Calculated properties

GGA-PBEsol run on low-cristobalite SiO2(101) (single-silanol coverage: 4.9 nm⁻²), band of the C-O stretch of CO bonded to Ru (the higher in wavenumber of 2 such; one mode per cell) at the reacting site before the step O-Ru(C5H5)(CO)2* + H2O → O-Ru(OH)(CO)2* + CpH (earlier: RuCpEt(CO)2 binds at O-H and loses Et as C2H6), cell area 1.6 nm² (remark: not checked against measurements) finished: infrared intensity per cell for polarization perpendicular to the surface = 0.0 km/mol